Simulation summary

crystal & space group & case & theory & result \\
\hline
Ti₂CrN₃(0 1 0) surface & Immm & 6.3 Å film & GGA-PBE & average nearest-neighbor distance ⟨dNN⟩ 2.047 angstrom; geometric slab thickness excluding atomic radii 4.344 angstrom; separation of the closest pair of atoms 1.971 angstrom \\
Cr₂SbTe(112̄0) surface & P6̄m2 & 4.0 Å film & GGA-PBEsol & average nearest-neighbor distance ⟨dNN⟩ 2.652 angstrom; geometric slab thickness excluding atomic radii 2.842 angstrom; separation of the closest pair of atoms 2.651 angstrom \\
sodium tetrachlorobismuthate & C2/m & nanosheet, 1 layer & PBE+D3(BJ) & average nearest-neighbor distance ⟨dNN⟩ 2.731 angstrom; z_max − z_min of the atomic positions 3.114 angstrom; unit cell dimension a 4.064 angstrom; b-axis lattice constant 7.114 angstrom \\
TiGeO₄(1 0 0) surface & Pmn2₁ & 4.4 Å film & GGA-PBEsol & average nearest-neighbor distance ⟨dNN⟩ 1.768 angstrom; geometric slab thickness excluding atomic radii 4.793 angstrom; separation of the closest pair of atoms 1.653 angstrom \\
TaPtAs2Br2 & Pm & sheet, 2 layers & PBE+D3(BJ) & average nearest-neighbor distance ⟨dNN⟩ 2.594 angstrom; z_max − z_min of the atomic positions 11.26 angstrom; average interlayer spacing 6.891 angstrom \\
α-platinum(IV) oxide & P3̄m1 & nanosheet, 1 layer & r2SCAN+D3(BJ) & average nearest-neighbor distance ⟨dNN⟩ 2.035 angstrom; z_max − z_min of the atomic positions 1.895 angstrom; unit cell dimension a 3.119 angstrom \\
trirutile magnesium tantalate(1 0 0) surface & - & 7.2 Å film & GGA-PBE & average nearest-neighbor distance ⟨dNN⟩ 1.928 angstrom; geometric slab thickness excluding atomic radii 6.884 angstrom; separation of the closest pair of atoms 1.828 angstrom \\
hafnium dioxide & P3̄m1 & nanosheet, 2 layers & PBE+D3(BJ) & average nearest-neighbor distance ⟨dNN⟩ 2.100 angstrom; z_max − z_min of the atomic positions 6.641 angstrom; average interlayer spacing 4.706 angstrom \\